DFT results

- ScInSi2O7 in C2, monoclinic: GW (G₀W₀@PBE) calculated direct band gap 5.537 eV
- Al3As2Sb in P3m1, +0.5% biaxial strain in the (0001) plane: DFT (PBEsol) calculated direct band gap 0.321 eV